r²SCAN run on Li₅MgPb₃ in No. 193 finished: rigidity modulus = 18 GPa, E = 44 GPa
LDA run on CdTi₄N₃ in No. 194 finished: enthalpy of formation = -1.70 eV/atom
HSE06+D3 run on Mg₂Ga₂Se₅ in No. 164 finished: calculated min. direct gap = 1.53 eV, calculated energy gap including spin-orbit interaction = 1.39 eV, density = 4.83 g cm⁻³, decomposition energy ΔE_d (compound minus competing phases) = 7 meV atom⁻¹
r2SCAN+rVV10 run on KAg₂AsSe₄ in No. 23 finished: density = 5.11 g cm⁻³, decomposition energy ΔE_d (compound minus competing phases) = 15 meV atom⁻¹, energy of cohesion = 3.03 eV/atom
r²SCAN run on Sr₂Ca₄N₃Cl₃ in No. 164 finished: density = 3.31 g cm⁻³, decomposition energy ΔE_d (compound minus competing phases) = 16 meV atom⁻¹, energy of cohesion = 4.28 eV/atom
r²SCAN run on TiMoN₂ (10-10) in No. 194 finished: work function φ = 4.43 eV
RPBE run on Zr₂BeAs (100) in No. 11, slab: large finished: DFT (RPBE) adsorption energy for S* = -3.56 eV
OFR2 run on Ti₂V₂Ru in No. 139 finished: magnetization M = 0.00 μB per atom
r²SCAN run on YZr₂N₃ in No. 139, interstitial Zn (remark: with one N atom pushed out of its site) finished: intercalation voltage for one added Zn atom = -3.33 V, volume change on inserting one Zn atom = 24.5 Å^3
r²SCAN run on MgB2C2 in I4/mcm finished: average volume per atom = 9.1 Å³/atom
r2SCAN+rVV10 run on Ti5CuSn3 in P63/mcm finished: enthalpy of formation = -0.41 eV/atom
r²SCAN run on Cu₂CdSiSe₄ (110) in No. 31 finished: surface energy = 0.25 J/m^2
r2SCAN, from the Fermi surface run on Fe₂Co₃Ga in No. 164 finished: mean free-carrier plasma frequency ω_pl = 5.32 eV
the study of a defect (r2SCAN, against HSE06's band edges) run on rock-salt zinc monoxide, interstitial F finished: E_form (mid-gap Fermi level, growth conditions favoring the defect) = 2.90 eV, fluorine interstitial defect formation energy relative to the pure element, with the Fermi level at midgap = 0.00 eV
r²SCAN run on BaPo in Fm-3m, (100) surface finished: semilocal EA = 2.57 eV
r²SCAN run on Sr4SnN4 in P-1 finished: density = 5.01 g cm⁻³, decomposition energy ΔE_d (compound minus competing phases) = 30 meV atom⁻¹, energy of cohesion = 3.98 eV/atom
r²SCAN run on Sc₅HfN₆ in No. 12 finished: K_0 = 225 GPa
r2SCAN+rVV10 run on DyRhBi in P-62m finished: enthalpy of formation = -0.87 eV/atom
a hydrogen-like model (on r2SCAN+rVV10's band mass) run on CdI2-type silicon(IV) sulfide, interstitial Zn (remark: a hydrogen-like estimate) finished: donor energy level below the bottom of the conduction band = 0.06 eV, ionization energy of the deepest defect level, measured from the nearer band edge = 0.23 eV
r²SCAN run on NiIr₃Sb₈ in No. 10 finished: K_0 = 118 GPa
PBEsol run on Ti₃MoGa₂ in No. 164 finished: rigidity modulus = 75 GPa, E = 195 GPa
r²SCAN run on Hg₄In₅Se (10-2) in No. 166 finished: ΔE_ads of undissociated NH₃ at the r²SCAN level = -0.51 eV
r²SCAN run on CaIrCu in No. 74, neutral Cu monovacancy finished: M_tot(with vacancy) − M_tot(pristine) = -0.67 μ_B
r²SCAN run on IGZO in No. 160 finished: ion-clamped dielectric constant (r²SCAN) = 4.06 [observed: ZnInGaO4 (phase not stated): electronic permittivity = 3.6]